Simulation summary

cubic perovskite SrNiO$_{3}$ | r2SCAN+DMFT at 600 K, paramagnetic, with an assumed rate for phonons (remark: with mostly assumed scattering) | resistivity at 600 K by DMFT 172 μΩ cm | Seebeck coefficient at 600 K by DMFT -31.2 μV/K
Fe$_{6}$Ga$_{2}$B in #189 | r2SCAN+DMFT at 600 K with a fixed double counting, paramagnetic, with an assumed rate for phonons | resistivity at 600 K by DMFT 135 μΩ cm | paramagnet's Seebeck coefficient at 600 K by DMFT -4 μV/K
monoclinic FeGe | r2SCAN+DMFT at 600 K with a fixed double counting, paramagnetic, with an assumed rate for phonons | resistivity at 600 K by DMFT 127 μΩ cm
MgIrO4 in P2/c, double counting: following, bands: r2scan, kelvin: 600 | r2SCAN+DMFT at 600 K, paramagnetic, with an assumed rate for phonons (remark: with mostly assumed scattering) | resistivity at 600 K by DMFT 173 μΩ cm | Seebeck coefficient at 600 K by DMFT -8.8 μV/K
Hf6Co16Ge7 in Fm-3m, double counting: fixed, bands: r2scan, kelvin: 600 | r2SCAN+DMFT at 600 K with a fixed double counting, paramagnetic, with an assumed rate for phonons (remark: with mostly assumed scattering) | resistivity at 600 K by DMFT 155 μΩ cm | paramagnet's Seebeck coefficient at 600 K by DMFT 10 μV/K
Ti2Mn3Ge in P63/mmc | r2SCAN+DMFT at 600 K with a fixed double counting, paramagnetic, with an assumed rate for phonons | resistivity at 600 K by DMFT 97 μΩ cm
B2 FeCo, double counting: fixed, bands: r2scan, kelvin: 600 | r2SCAN+DMFT at 600 K with a fixed double counting, paramagnetic, with an assumed rate for phonons | resistivity at 600 K by DMFT 83.2 μΩ cm | paramagnet's Seebeck coefficient at 600 K by DMFT -4 μV/K
Mn$_{3}$Ru$_{13}$ in #38 | r2SCAN+DMFT at 600 K with a fixed double counting, paramagnetic, with an assumed rate for phonons | resistivity at 600 K by DMFT 20 μΩ cm | Seebeck coefficient at 600 K by DMFT -5.2 μV/K